AlWO4 (space group P21/c) / r2SCAN+U / shear modulus μ: 133 GPa / E: 338 GPa
Be2Cu3Hf3Mn (space group P-62m) / PBEsol / shear modulus μ: 55 GPa / E: 145 GPa
Ge7O16Si (space group Fmmm) / r2SCAN / shear modulus μ: 156 GPa / E: 390 GPa
AlCoNiSi2 (space group P3m1) / r2SCAN / shear modulus μ: 107 GPa / E: 271 GPa
Ba4Mo14N21 (space group P-6) / r2SCAN / shear modulus μ: 78 GPa / E: 210 GPa
Al18Ga4Mg2Na2NiO41Ti2 (space group C2/m) / r2SCAN / shear modulus μ: 91 GPa / E: 231 GPa
As2Sr6Te5Yb2 (space group R-3m) / r2SCAN+rVV10 / shear modulus μ: 23 GPa / E: 58 GPa
DyRh2B2 (space group I4/mmm) / r2SCAN / shear modulus μ: 100 GPa / E: 239 GPa
SiTe4Y4 (space group I4/m) / r2SCAN / shear modulus μ: 28 GPa / E: 68 GPa
Al3C3Hf2NaSb2 (space group P6_3/mmc) / r2SCAN / shear modulus μ: 37 GPa / E: 98 GPa
BFe4Nd (space group P6/mmm) / r2SCAN / shear modulus μ: 77 GPa / E: 193 GPa
CrMo3Si8 (space group P4/mmm) / r2SCAN / shear modulus μ: 191 GPa / E: 443 GPa
Be8PbGe7P16 (space group P-4) / r2SCAN / shear modulus μ: 67 GPa / E: 159 GPa
F12H12KN3Sn4 (space group P1) / r2SCAN / shear modulus μ: 6 GPa / E: 14 GPa
Ni4O3 (space group P2/m) / r2SCAN / shear modulus μ: 78 GPa / E: 206 GPa
TaPd3Te (space group Amm2) / PBEsol / shear modulus μ: 45 GPa / E: 111 GPa
CoNi2 (space group Cmcm) / r2SCAN / shear modulus μ: 97 GPa / E: 253 GPa
InO6TeTl (space group P4_2nm) / r2SCAN+rVV10 / shear modulus μ: 53 GPa / E: 144 GPa
CaCu7O12 (space group Im-3) / r2SCAN / shear modulus μ: 78 GPa / E: 206 GPa
Mg6CdO7 (space group R-3m) / r2SCAN / shear modulus μ: 112 GPa / E: 273 GPa
Ag5AlAu4 (space group P4/m) / r2SCAN / shear modulus μ: 20 GPa / E: 56 GPa
ZrPd2 (space group I4/mmm) / r2SCAN / shear modulus μ: 31 GPa / E: 87 GPa
BaCdTe2 (space group Pnma) / r2SCAN / shear modulus μ: 14 GPa / E: 36 GPa
Hf4Ta12InSe7 (space group P4mm) / r2SCAN+rVV10 / shear modulus μ: 57 GPa / E: 142 GPa
ScTi2Tc4 (space group R-3m) / r2SCAN / shear modulus μ: 99 GPa / E: 255 GPa
Hf7N14Zn6 (space group P3) / r2SCAN / shear modulus μ: 75 GPa / E: 197 GPa
As4C5Ti7 (space group R-3m) / r2SCAN / shear modulus μ: 92 GPa / E: 235 GPa
NdO4Pa (space group R-3m) / r2SCAN / shear modulus μ: 87 GPa / E: 228 GPa
CaIn22S48Sc8Tc (space group R3) / r2SCAN / shear modulus μ: 30 GPa / E: 81 GPa
MgSSeZn (space group P3m1) / r2SCAN / shear modulus μ: 23 GPa / E: 62 GPa
CrCuHfS4 (space group Imma) / r2SCAN / shear modulus μ: 42 GPa / E: 110 GPa
Lu2S3 (lutetium sesquisulfide) (space group Fddd) / r2SCAN / shear modulus μ: 38 GPa / E: 94 GPa